Simulation summary

Crystal; System; Theory; Remark; Result
Ni replacing Si at the coherent interface between C54-TiSi2(001) and O-terminated α-quartz SiO2(0001); substituting for Si 0.4 Å from the interface plane, towards the SiO2, one solute atom per 0.59 nm², matched at 1:1 surface cells, rotated by 0.1°, SiO2 strained by -2.9% and -3.4%, with a the shortest axis and c the longest; r²SCAN; "not checked against measurements; an idealized interface, with no sites tried inside the SiO2"; E_seg vs. substitutional solute in bulk TiSi2 (E_seg < 0: segregation favored) -1.58 eV
W substituting for Ti at the coincidence interface of C54 TiSi2(001) with two sheets of graphene; solute density 1 per 0.59 nm², commensurate at 1:4 surface cells, rotated through 0.1°, graphene lattice strained by -2.8% and -3.4%, axes labelled so a < b < c; rev-vdW-DF2; "not checked against measurements; an idealized interface, with no sites tried inside the graphene"; solute binding energy at the most stable site relative to a substitutional site in bulk TiSi2, negative if bound 0.16 eV
B substituting for Si at the coincidence interface of C54 TiSi2(001) with N-terminated wurtzite AlN(000-1); substituting for Si 2.9 Å from the interface plane, one solute atom per 0.79 nm², matched at 4:9 surface cells, rotated by 0.1°, AlN strained by 2.5% and 1.9%, with a the shortest axis and c the longest; r²SCAN; "not checked against measurements; an idealized interface, with no sites tried inside the AlN; it has split into two defects; the solute relaxes over 1 Å off that site"; E_seg vs. substitutional solute in bulk TiSi2 (E_seg < 0: segregation favored) -1.43 eV
substitutional W on Si sites at the (131) twin boundary of C54-TiSi2; 1 solute atom per 0.73 nm², axes chosen with a < b < c; RPBE; not checked against measurements; solute binding energy at the most stable site relative to a substitutional site in bulk TiSi2, negative if bound -0.82 eV
Ru substituting for Ti at the coincidence interface of C54 TiSi2(001) with Ti-terminated TiN(111); substituting on the most compressed Ti site, one solute atom per 1.38 nm², matched at 7:19 surface cells, rotated by 4.2°, TiN strained by -3.1% and -3.6%, with a the shortest axis and c the longest; r²SCAN; "not checked against measurements; an idealized interface, with no sites tried inside the TiN; may not be fully relaxed; the host has moments that may be an artifact; the interface was relaxed in a higher electronic state"; E_seg vs. substitutional solute in bulk TiSi2 (E_seg < 0: segregation favored) -0.31 eV
Mo substituting for Si at the coincidence interface of C54 TiSi2(001) with Si-terminated 3C-SiC(111); substituting for Si 0.7 Å from the interface plane, one solute atom per 0.59 nm², matched at 3:7 surface cells, rotated by 10.7°, SiC strained by 1.6% and 1%, with a the shortest axis and c the longest; r²SCAN; "not checked against measurements; an idealized interface, with no sites tried inside the SiC; the solute relaxes over 1 Å off that site"; E_seg vs. substitutional solute in bulk TiSi2 (E_seg < 0: segregation favored) -1.50 eV
P substituting for Si at the coincidence interface of C54 TiSi2(001) with Ta-terminated WC-type TaN(0001); substituting on the most compressed Si site, one solute atom per 1.38 nm², matched at 7:19 surface cells, rotated by 4.2°, TaN strained by -1.2% and -1.8%, with a the shortest axis and c the longest; r²SCAN; "not checked against measurements; an idealized interface, with no sites tried inside the TaN; the host has moments that may be an artifact"; E_seg vs. substitutional solute in bulk TiSi2 (E_seg < 0: segregation favored) 0.01 eV